Crystal	Case	Method	Remark	Dopant or impurity segregation energy, bulk Cu substitutional site as zero (negative if trapped) [eV]
Cu (fcc) sigma-9 (114)[1-10] symmetric tilt boundary containing Al	segregation site: most open Cu, boundary area per solute atom = 1.08 nm²	r²SCAN	this method missed its lab check	-0.09